DFT results

Within DFT-r2SCAN, Ca4Rh7Bi6(211) (Im-3m, #229) is found to have an E_vac − EF of 3.57 eV.